First-principles data

m-HfO2, N incorporated on the O sublattice paired with Sr incorporated on the Hf sublattice, charge +2, spin 1/2, on the O site with 3 Hf at a mean 2.08 Å, about C1 symmetry, nucleus: Hf with 7 O at 2.05 to 2.25 Å and 1 N at 2.91 Å, 2.91 Å from the atom with the most spin by DD-PBE0 on HSE06 geometries → net spin on the atom (in its Voronoi cell) 0.006 electrons
amorphous In-Ga mixed oxide with a molar In-to-Ga ratio of 3:1, O atom (bonded to 3 In and 1 Ga; 3.35 Å from the defect) at an O vacancy (charge +2; the missing O was bonded to 2 In and 1 Ga; nearest metals In at 2.3 Å, Ga at 2.3 Å, In at 2.4 Å, Ga at 3.2 Å and In at 3.4 Å) by r2SCAN (remark: such values missed their lab check; a learned potential made the glass; includes a lasting rearrangement of the glass) → quadrupole coupling C_Q of ¹⁷O -2.90 MHz, field-gradient asymmetry η 0.75
rutile MgF2, Br incorporated on the F sublattice by G₀W₀@r2SCAN + r2SCAN relaxation energies (remark: an unsure finite-size correction; the host's gap may be too narrow; not converged with the cell's size; not checked against measurements) → transition level above valence band (+2/+1) 3.40 eV
amorphous In-Zn mixed oxide with a molar In-to-Zn ratio of 1:2, Zn atom (bonded to 4 O; 2.67 Å from the defect) at interstitial H (charge +1; as a hydroxyl; nearest metals Zn at 2.5 Å, Zn at 2.6 Å, Zn at 2.6 Å, Zn at 2.7 Å and Zn at 2.9 Å) by r2SCAN (remark: not checked against measurements; a learned potential made the glass; without the cell's charged background, about 0.2 eV higher per unit of positive charge; with the core hole its sign may differ) → initial-state Zn 1s binding-energy shift (relative to its element's mean in the defect-free film) 0.27 eV, initial-state Zn 1s binding-energy shift (relative to the same atom without the defect) 0.18 eV